hydroxylated (0001) slab of wurtzite ZnO (bridging OH: 5.6 nm⁻²), surface Zn atom (bonded to 3 O, and to Cl of the adsorbate; 1.3 Å below the adsorbate-free surface's top heavy atom) beside reacted SiH2Cl2 (split into ClH2Si (on O) and Cl (on Zn)), adsorbed at a surface density of 0.92 × 10¹⁴ per cm²; HSE06 ΔSCF on r²SCAN+rVV10 geometries (remark: its lab check passed, but had no case like this; the slab has an unscreened polarization field; the slab's own field lowers the top's lines by roughly 0.2 eV against the substrate's; other products may be lower); E_B(Zn 2p3/2) − E_B(substrate Zn 2p3/2): 0.36 eV